DFT results

r2SCAN meta-GGA run on Si on Ga's site with added H near the interface of Al2O3 on GaN(0001), Ga-face GaN(0001)/Al2O3, interface no. 1, 0.9 Å on the GaN side (remark: one site in one model; not checked against measurements) finished: binding energy (positive if bound) relative to interstitial H 5.1 Å into the GaN (Fermi level at the CBM of GaN) = 1.21 eV